Calculations on an isolated pair of neutral Mg and Ag atoms (lowest electronic state found, spin-unrestricted) with scalar-relativistic r2SCAN yield a net number of unpaired electrons at 0.2 Å of 1, a net number of unpaired electrons at 0.25 Å of 1, a net number of unpaired electrons at 0.3 Å of 1, a net number of unpaired electrons at 0.35 Å of 1, a net number of unpaired electrons at 0.4 Å of 3 and a net number of unpaired electrons at 0.45 Å of 3.